Sn3TeSe5 in R3, +1.5% biaxial strain in the (0001) plane | r²SCAN+rVV10+SOC | energy relative to the unstrained structure: 4.328 meV per atom | mean in-plane stress (negative in compression): 1.647 GPa
FeAl in Pm-3m | r²SCAN+SOC | magnetic moment per atom: 0.4 μB per atom